Simulation summary

Within r²SCAN+rVV10, a surface Ru atom (bonded to 9 Ru, and to 2 C and Co of the adsorbate; 1.0 Å below the adsorbate-free surface's top heavy atom) beside reacted dicobalt hexacarbonyl tert-butylacetylene (split into C12H9Co2O6 (on O and Ru) and H (on Ru)) on 0.25 ML O(hcp)/Ru(0001)-(2×2) (coverage 0.57 per nm²) (remark: other products may be lower) is found to have a shortest Ru–Ru bond of 2.65 Å, a maximum Ru–Ru bond length of 2.74 Å, a length of the shortest ruthenium–carbon bond to the adsorbate of 2.18 Å, a distance from Ru to its farthest bonded C neighbour in the adsorbate of 2.19 Å and a Ru–Co bond length to the adsorbate of 2.58 Å.

an unsupported (10-10) nanosheet of 6 cation layers taken from the wurtzite polymorph of GaN (P6_3mc) (2×1 cell, bare, doped with 1 Y for Ga per 33 Å² cell, dopants in the middle layers) was studied in r²SCAN+rVV10 (remark: not checked against measurements), where its mean change on doping in the bond vectors of cation layer 1, counted from the surface, mean of both faces equals 0.03 Å, its mean change on doping in the bond vectors of cation layer 2, counted from the surface, mean of both faces equals 0.07 Å and its mean change on doping in the bond vectors of cation layer 3, counted from the surface, mean of both faces equals 0.11 Å.

N2H4 adsorbed on Mo(110) precovered with 1.1 PhMe per nm² (1.75 nm² cell) was studied in optB88-vdW//rev-vdW-DF2 (remark: the same calculation in rev-vdW-DF2 missed its lab check on clean surfaces), where its surface binding energy of the adsorbate, Eb (negative if bound) equals -1.52 eV.

the gas-phase protolysis MoCp2Cl2 + HI → MoCpCl2I + CpH was studied in ωB97X-D3(BJ), where its S(TS) − ΣS(isolated starting reactants) at 298 K and 1 bar for step 1 of 2 on the singlet path equals -167.7 J/(mol K) and its ZPE correction to the TS enthalpy relative to the isolated reactants (singlet surface, step 1 of 2) equals 2.0 kJ/mol.